With ωB97X-D3(BJ), we obtain for gaseous PH2(NiPr2)⁺ (doublet, cation of: (diisopropylamino)phosphine) (remark: the ion is at best metastable) a q_Hirshfeld(P) of 0.34 e, a Hirshfeld partial charge of each terminal H ligand at the P center of 0.06 e, a net Hirshfeld charge on the diisopropylamido (NiPr₂) ligand of 0.55 e, a Hirshfeld ρ_s(P) of 0.31, a Hirshfeld spin population on each terminal H atom bonded to the central P of 0.05 and a Hirshfeld spin population on the N(iPr)2 ligand of 0.61.